Simulation summary

* LaYRh2Ge4 (C2/m, #12): HSE density of states within about 0.4 eV of the Fermi energy 0.305 states/eV per atom
* KH4F5 (I4_1/a, #88): GGA-PBEsol lattice parameter a 6.276 Å, c 12.95 Å; vs experiment: a = 6.384, c = 13.227 Å (scheelite type, single crystal, single-crystal X-ray diffraction)
* ordered BiSeCl0.5I0.5 (P3m1, #156), substitutional Te on the I site, on 1 of 4 sublattice sites: DFT-LDA calculated max. energy gap near E_F 0.564 eV, calculated occupied-unoccupied gap 0.000 eV
* Zr5Si2As (Fmmm), Nb substituting for Zr (4-fold site), 1 in 20: r²SCAN density of states within about 0.4 eV of the Fermi energy 0.740 states/eV per atom
* Rh2PtIn (I4/mmm, #139): PET-OMAD-S (machine-learned potential) (remark: without LO-TO splitting) highest phonon wavenumber at q = 0 (without LO–TO splitting) 219 cm⁻¹
* ordered Zr0.25Ti0.75Au (P4mm, #99), substitutional Nb on the Zr site, on 1 of 4 sublattice sites: GGA-PBEsol density of states within about 0.4 eV of the Fermi energy 0.594 states/eV per atom
* AuCoO2 (R-3m, #166), (11-20) surface, 10.0 Å thick film: HSE12s (remark: doubtful: it includes the strain energy of another functional's geometry) surface energy 1.0 J m⁻²
* NiCu2Al2, (010) surface slab, film thickness ca. 7 Å, Miller indices {001} referred to the underlying tetragonal lattice: SG4 work function 4.4 eV
* wolframite-type scandium tantalate (P2/c, #13), substitutional As on the Sc site, on 1 of 4 sublattice sites: DFT-LDA calculated max. energy gap near E_F 2.758 eV, calculated occupied-unoccupied gap 2.758 eV
* PbSn4S5 (I4, #79), (100) surface, 18.3 Å thick film: HSE electron affinity χ 3.2 eV
* Ti2Cu3Si (P6_3/mmc, #194): PET-OMat-S (machine-learned potential) atomic volume 14 Å³ per atom
* ordered In0.5Al0.5P0.5As0.5 (R3m, #160), neutral Al antisite on the P site (next to 1 Al and 3 In), relative to the pure elements, supercell of 32 atoms: GGA-PBEsol (remark: doubtful) defect formation enthalpy ΔH_f 2.8 eV
* FeW3 (Fm-3m, #225): EAM (force field) atomic volume 15 Å³ per atom
* CaLa2Ir (R-3m, #166), (11-20) surface, 8.3 Å thick film: GGA-PBEsol density of states within about 0.2 eV of the Fermi energy 1.153 states/eV per atom
* PbBi2S4 (R-3m, #166), neutral Bi vacancy, supercell size: 28 atoms: rVV10 calculated max. energy gap near E_F 0.822 eV, calculated occupied-unoccupied gap 0.000 eV
* Hf3Ta2Ga3 (P-31m, #162), neutral Ga vacancy, relative to the pure elements, supercell of 48 atoms: HSE (remark: doubtful: it includes the strain energy of another functional's geometry) defect formation enthalpy ΔH_f 4.0 eV
* Y3Pd2Al (P4/mmm): WC (remark: doubtful: it includes the strain energy of another functional's geometry) ΔH_f -0.7 eV/atom
* RhCo3 (P63/mmc), neutral C interstitial, 24-atom cell: vdW-DF density of states within about 0.4 eV of the Fermi energy 1.133 states/eV per atom, spin polarization P close to the Fermi level -25.88 %, largest atomic spin magnetic moment 1.684 μB
* YbPb (P4/mmm, #123), (101) surface, 11.0 Å thick film: MS-PBEl work function 3.6 eV
* chalcopyrite cadmium tin arsenide, substitutional Cu on the Sn site, on 1 of 8 sublattice sites: r2SCAN+SOC (remark: doubtful: it includes the strain energy of another functional's geometry) substitution energy 1.8 eV
* tetragonal diiron boride, substitutional Al on the B site, on 1 of 8 sublattice sites: r²SCAN substitution energy 1.8 eV
* YRh2B2C (I4/mmm, #139): DFT-LDA density of states within about 0.2 eV of the Fermi energy 0.347 states/eV per atom
* CaPt3P (I4mm, #107), neutral Ca self-interstitial, supercell size: 25 atoms: TM density of states within about 0.4 eV of the Fermi energy 0.378 states/eV per atom
* strontium orthogermanate (Ama2, #40), substitutional F on the O site (site 1 of 3), on 1 of 24 sublattice sites: DFT-LDA cell spin magnetic moment 1 μB, largest atomic spin magnetic moment 0.367 μB